SiO2(101) (α-cristobalite, 4.9 single silanols/nm²), band of the Si-O stretch of OH bonded to Si (mixed with the motion of the slab's own bonds; bend of OH bonded to Si; the higher in wavenumber of 2 such; 2 modes per cell) at the reacting site after the step O-MoCl4* + N2H4 → O-MoCl3(NHNH2)* + HCl (earlier: MoCl5 binds at O-H and loses Cl as HCl), computational cell 1.6 nm² in area
functional: PBEsol
remark: the product may have lower forms
average length of the stretching bonds: 1.626 Å

Si(110) slab with H atoms on the remaining surface sites, band of the Si-H stretch of SiH bonded to three Si (one mode per cell) at the reacting site after the step Si2H6(g) → SiH3* + SiH3* (at two bonded surface atoms (bare Si and bare Ge)), computational cell 1.3 nm² in area
functional: r2SCAN+rVV10
remark: the product may have lower forms
average length of the stretching bonds: 1.491 Å
Cartesian force constant of the bonded pair projected onto the bond axis: 16.1 eV/Å²